First-principles data

transition-state theory on optB88-vdW//r2SCAN+rVV10 (no better than guessing on published processes) run on bare TiN(100) vs. amorphous SiO2 (4.1 OH nm⁻²), initial uptake of tricarbonyl(trimethylenemethane)ruthenium after the inhibitor 1,2,4-triazole (100 Pa; a layer with a one-molecule gap in each cell wherever it stays), under 10 Pa of precursor (remark: r2SCAN+rVV10 missed its lab check on sticking probabilities; first steps on ideal surfaces, not a film's selectivity; one patch of a glass that a learned potential made; the reference surface relaxed to a lower form; the slab has a lower form; this approach missed its lab check on selectivity; uptake on TiN(100) may be too low) finished: log10 of the uptake rate ratio, TiN(100) versus SiO2, 150 °C = -8.1